(11-20)-oriented HgSbP surface (No. 156), thickness t = 9.6 Å / r2SCAN / electron affinity: 3.8 eV
(110)-oriented CaNbRh2 surface (No. 123), thickness t = 8.9 Å / r2SCAN / work function: 3.6 eV
Fr2LaAgBr6 (No. 225) / r2SCAN+D3(BJ)-ATM / calculated widest gap near the Fermi level: 3.740 eV / calculated gap between filled and empty levels: 3.740 eV
Sr2IrPtSn4 (No. 38) / r2SCAN / lattice constant a: 7.700 Å / lattice constant b: 4.368 Å / lattice constant c: 11.79 Å / density: 8.684 g/cm³ / mean distance to the nearest neighbour: 2.876 Å / mean distance from Sr to its 13 nearest neighbours: 3.519 Å
ScNi4Au (No. 216), neutral scandium vacancy, supercell size: 24 atoms / r2SCAN+rVV10 / density of states within about 0.4 eV of the Fermi level: 1.143 states/eV per atom
(010)-oriented Ag2SiSe3 surface (No. 36), thickness t = 10.8 Å / HSE06 / ionization energy: 6.0 eV
(110)-oriented Zr2Ta2Rh surface (No. 139), thickness t = 9.4 Å / MACE-MPA-0 (machine-learned potential) / surface energy: 1.8 J/m2
Fe3Ni3Pt8In2 (No. 42) / r2SCAN+rVV10 / density of states within about 0.4 eV of the Fermi level: 0.546 states/eV per atom / spin polarisation near the Fermi level: -46.10 % / largest spin moment on one atom: 3.449 μB
In2Te (No. 164) / HSE06 (remark: doubtful) / density of states within about 0.4 eV of the Fermi level: 0.230 states/eV per atom
V5S8 (No. 12), substitutional ruthenium impurity at the vanadium site (site 1 of 3), 1 of 10 replaced / r2SCAN (remark: doubtful: it includes the strain energy of another functional's geometry) / substitution energy: 1.6 eV
(11-20)-oriented SrY2S3 surface (No. 164), thickness t = 7.9 Å / HSE06 / density of states within about 0.2 eV of the Fermi level: 0.392 states/eV per atom
Ba3Nb2TiO9 (P-3m1), neutral O vacancy (next to 2 Nb), 30-atom cell / HSE06 / density of states within about 0.4 eV of the Fermi level: 0.273 states/eV per atom
(110)-oriented Cs2SiH6 surface (No. 225), thickness t = 5.9 Å / HISS+SOC / calculated band gap: 3.7 eV
(11-20)-oriented TaSn2 surface (No. 180), thickness t = 3.6 Å / PBEsol / surface energy: 1.2 J/m2
Ag5Al3 (No. 115), substitutional gallium impurity at the aluminum site (next to 8 Ag and 4 Al), 1 of 12 replaced / HSE06 / density of states within about 0.4 eV of the Fermi level: 0.221 states/eV per atom
Sc4IrZn3 (P4/mmm), neutral Zn vacancy (site 1 of 3), 32-atom cell / r2SCAN / mean outward shift of the defect site's first shell of neighbours: -0.051 Å / largest shift of a host atom: 0.053 Å